First-principles data

With DFT-LDA, we obtain for a neutral C$_{\mathrm{i}}$ center in ZrRh$_2$Cu (P4/mmm, #123) (32 atoms/cell) an electronic DOS in a window of about ±0.4 eV centered on the Fermi energy of 0.415 states/eV per atom.
With DFT (r2SCAN), we obtain for a neutral Pd$_{\mathrm{Ag}}$ center (next to 8 Ba) in Ba$_6$PdAg$_5$ (C2/m, #12) (36 atoms/cell) an electronic DOS in a window of about ±0.4 eV centered on the Fermi energy of 0.734 states/eV per atom.
Calculations on Pt substituting for Ni (site 3 of 5) in Ni7Cu5 (Pmm2) (1 in 21) with r²SCAN+rVV10 yield an electronic DOS in a window of about ±0.4 eV centered on the Fermi energy of 0.870 states/eV per atom, a spin polarization around the Fermi energy of -61.26 %, a net spin magnetic moment per cell of 12.02 μB and a largest single-site spin moment (m$_{max}$) of 0.706 μB.
With SG4, we obtain for a Sc$_{\mathrm{Zr}}$ center in ZrAgCu (P$\bar{6}$m2, #187) (1 of 12 replaced) an electronic DOS in a window of about ±0.4 eV centered on the Fermi energy of 0.673 states/eV per atom.